Simulation summary

Task: estimate the vdW-DF2 result for Al₂PdV (P4/mmm, no. 123).
Answer: lowest optical phonon at the zone centre (negative if imaginary) 124.2 cm⁻¹

Q: What does r2SCAN give for CCr₂Sn (P6₃/mmc, no. 194) (remark: doubtful: the run may have ended in a false, metastable or unconverged electronic or spin state)?
A: The density of states within about 0.2 eV of the Fermi level is 0.566 states/eV per atom, the spin polarisation near the Fermi level is 11.41 % and the largest spin moment on one atom is 1.431 μB.

Q: What does r2SCAN0 give for PtS₆SnTi (R3, no. 146) (at p = 4 GPa)?
A: The calculated smallest direct gap is 2.201 eV.

Task: estimate the PBEsol result for Au₂MgSe₄ (I4₁/a, no. 88) (remark: without LO-TO splitting).
Answer: top optical phonon 244 cm-1